## β-Si3N4(0001) with 6.0 NH2 and 6.0 NH per nm², in which Br has replaced 4.0 NH2 per nm², 1.50 nm² cell
r2SCAN+rVV10 results
remark: from a provisional projection
average Si-N back-bond ICOHP before surface modification (bonds that stay intact, surface Si that receives 1 added Br): -8.21 eV
⟨ICOHP⟩ of intact Si–N backbonds, after modification, surface Si with 1 added Br: -8.21 eV

## adsorbed NHNH on Mo(321)
optB88-vdW//rev-vdW-DF2 results
remark: the same calculation in rev-vdW-DF2 missed its lab check
adsorption energy ΔE_ads (exothermic negative): -3.54 eV
energy of formation from NH3(g) and H2(g): -0.37 eV

## α-cristobalite SiO2(101) with 4.9 single silanols per nm², reaction O-SiI3* + H → O-SiI2* + HI (ligand's removal by a hydrogen atom; following O-H* + SiI4 → O-SiI3* + HI; the grafted Si is bonded to one O of the surface), 1.63 nm² cell
rev-vdW-DF2//r2SCAN+rVV10 results
remark: not checked against measurements; no saddle was found
overall activation energy (maximum energy increase from any state to any later state, including desorption): 0.36 eV

## cubic boron nitride, substitutional Fe on the B site (FeB)
HSE06 results
remark: this method missed its lab check
q_max (stable charge states): 1 e
lowest stable defect charge state: -1 e